Calculated properties

- otherwise H-covered Si(001)-2×1 with rebonded SB steps, reaction SiH4(g) → SiH3* + H* (dissociative adsorption; SiH3 goes to the Ge atom and H to the Si atom) at two neighbouring rebonded atoms at a step's foot (bare Si and bare Ge), 4.73 nm² cell: RPBE//r2SCAN+rVV10 (remark: r2SCAN+rVV10 missed its lab check on barriers) activation barrier from the adsorbed state 0.10 eV, TS energy vs. separated reactants 0.02 eV, activation energy of the reverse reaction 1.86 eV
- β-Si₃N₄ (0001) surface with NH₂ and NH densities of 6.0 and 6.0 nm⁻², respectively, reaction N-H* + Si2H6 → N-SiH3* + SiH4 (first ligand exchange), lateral cell area of 1.50 nm²: ωB97M-V//r2SCAN+rVV10 with a CCSD(T) cluster correction (remark: r2SCAN+rVV10 missed its lab check on barriers) activation barrier from the adsorbed state 1.50 eV, TS energy vs. separated reactants 1.08 eV, ΔE‡_rev (adsorbed products) 2.14 eV, energetic span of the reaction path, desorption included (largest rise from any state to a later one) 1.50 eV
- Ru(0001) surface, no adsorbates or surface termination groups, reaction SiH3* → SiH2* + H* (further dissociation; following SiH4 → SiH3* + H*; the grafted Si is bonded to three Ru of the surface), lateral cell area of 1.01 nm²: RPBE//r2SCAN+rVV10 (remark: not checked against measurements; other bonds change too) E_a from the start of the path 0.03 eV, activation energy of the reverse reaction 0.12 eV
- amorphous SiO₂ with an OH coverage of 4.1 nm⁻², etch step (*O)2SiF2 + HCl(g) → (*O)SiClF2 + *OH (HCl breaking the Si-O back bond; once the site has reacted with 1 HF), Si site, starting bonds (Å): F 1.57, F 1.57, O 1.61, O 1.61, cell 1.45 nm²: ωB97M-V//r2SCAN+rVV10 with a CCSD(T) cluster correction (remark: r2SCAN+rVV10 missed its lab check on barriers; one patch of a glass that a learned potential made; one site of one small amorphous model; the surface is metastable, as it has a lower form) intrinsic activation energy (relative to the adsorbed reactant) 1.56 eV, E_TS relative to the separated reactants 1.16 eV, activation energy of the reverse reaction 1.05 eV